crystal  system  theory  remark  result
amorphous SiO2 with 4.1 OH per 100 Å² of surface  reaction [C5H9O2]* + Ru(EtCp)2 → EtCp* + [C5H9O2]Ru(EtCp) (Ru(EtCp)2 = bis(ethylcyclopentadienyl)ruthenium) at a full inhibitor layer of pivalic acid (bound by tBuCOOH + OH* → C5H9O2* + H2O; 2.8 per nm²), less one molecule per cell,, 1.45 nm² surface unit cell, gas-phase pressure of 10 Pa  transition-state theory on HSE06-D3(BJ)//r2SCAN+rVV10  not checked against measurements; from a constrained structure, not a true saddle; one patch of a glass that a learned potential made; the slab has a lower form; with estimated vibrations  log10 of the rate constant from the adsorbed state in s⁻¹ at 250 °C -41.6
bare W(110)  reaction Mo(cht)(CO)3 → C10H7MoO3* + H* (by C-H scission; Mo(cht)(CO)3 = tricarbonyl(cycloheptatriene)molybdenum) at a full inhibitor layer of acetylacetone (enol) (bound by Hacac → C5H7O2* + ½ H2; 2.7 per nm²), 1.48 nm² cell, gas at 10 Pa  transition-state theory on optB88-vdW//r2SCAN+rVV10  not checked against measurements; with estimated vibrations  log10 of the rate constant from the adsorbed state in s⁻¹ at 250 °C -17.1
a-Si3N4 with 4.3 NH2/nm² and 4.3 NH/nm²  reaction [C2H2N3]* + HfCl4 → Cl* + [C2H2N3]HfCl3 at a full inhibitor layer of 1,2,4-triazole (bound by triazole + NH2* → C2H2N3* + NH3; 3.4 per nm²), 1.16 nm² surface unit cell, gas-phase pressure of 10 Pa  transition-state theory on optB88-vdW//r2SCAN+rVV10  not checked against measurements; its edge-sharing tetrahedra may be unusually reactive; one patch of a glass that a learned potential made; the slab has a lower form; with estimated vibrations  log10 of the rate constant from the adsorbed state in s⁻¹ at 250 °C -8.1
clean Ru(0001)  reaction RuCpEt(CO)2 → Ru(C5H5)Et(CO)* + CO* (RuCpEt(CO)2 = dicarbonyl(cyclopentadienyl)(ethyl)ruthenium) at a full inhibitor layer of aniline (bound by aniline → C6H6N* + ½ H2; 1.9 per nm²), less one molecule per cell,, 1.57 nm² surface unit cell, gas-phase pressure of 10 Pa  transition-state theory on rev-vdW-DF2//r2SCAN+rVV10  not checked against measurements; with estimated vibrations  log10 of the rate constant from the adsorbed state in s⁻¹ at 250 °C 11.0
amorphous HfO2 with 6.7 OH per nm²  reaction O-H* + MoO2Cl2 → O-MoO2Cl* + HCl at a full inhibitor layer of butylphosphonic acid (bound by BuPO3H2 + OH* → PC4H10O3* + H2O; 3.3 per nm²), 1.19 nm² cell, gas at 10 Pa  transition-state theory on HSE06-D3(BJ)//r2SCAN+rVV10  not checked against measurements; one patch of a glass that a learned potential made; with estimated vibrations  log10 of the rate constant from the adsorbed state in s⁻¹ at 400 °C 6.7
clean (100)-oriented TiN surface  reaction [C5H4N]* + Mo(PhEt)2 → [C5H4N]Mo(PhEt)* + PhEt (Mo(PhEt)2 = bis(ethylbenzene)molybdenum) at a full inhibitor layer of pyridine (bound by pyridine → C5H4N* + ½ H2; 4.5 per nm²), less one molecule per cell,, 1.78 nm² surface unit cell, gas-phase pressure of 10 Pa  transition-state theory on optB88-vdW//r2SCAN+rVV10  not checked against measurements; from a constrained structure, not a true saddle; with estimated vibrations  log10 of the rate constant from the adsorbed state in s⁻¹ at 250 °C -10.7
Cu2O(100) with a bridging OH density of 5.6 nm⁻², as a model of the native oxide on Cu  reaction Hf(NMe2)4 → Hf(NMe2)3* + NMe2* (Hf(NMe2)4 = tetrakis(dimethylamido)hafnium) at a full inhibitor layer of aniline (bound by aniline + OH* → C6H6N* + H2O; 4.2 per nm²), less one molecule per cell,, 1.43 nm² surface unit cell, gas-phase pressure of 10 Pa  transition-state theory on optB88-vdW//r2SCAN+rVV10  not checked against measurements; from a constrained structure, not a true saddle; the top may be a constrained point on the way into the layer; with estimated vibrations  log10 of the rate constant from the adsorbed state in s⁻¹ at 250 °C -13.4
amorphous Al2O3 with 7.2 OH per 100 Å² of surface  reaction O-[C3H9Si]* + MoCp2H2 → O-MoH(C5H5)2* + [C3H9Si]H (MoCp2H2 = bis(cyclopentadienyl)dihydridomolybdenum) at a full inhibitor layer of (dimethylamino)trimethylsilane (bound by SiMe3(NMe2) + H* → SiC3H9* + C2H7N; 2.7 per nm²), less one molecule per cell,, 1.11 nm² surface unit cell, gas-phase pressure of 10 Pa  transition-state theory on ωB97M-V//r2SCAN+rVV10  not checked against measurements; from a constrained structure, not a true saddle; one patch of a glass that a learned potential made; the slab has a lower form; with estimated vibrations  log10 of the rate constant from the adsorbed state in s⁻¹ at 250 °C -22.0